Computed values

crystal, symmetry, functional, result
InGaSe2, R3m, PBE+D3(BJ), elastic modulus C13 12.02 GPa; elastic modulus C33 35.99 GPa; elastic modulus C44 11.07 GPa; Hill-averaged Poisson ratio 0.249
CdMgS4Zn2, "P3m1, no. 156", DFT (PBEsol), elastic modulus C13 45.23 GPa; elastic modulus C33 119.8 GPa; elastic modulus C44 19.50 GPa; Hill-averaged Poisson ratio 0.343; polycrystalline longitudinal sound velocity 5.048 km s⁻¹; isotropic aggregate V_S 2.470 km s⁻¹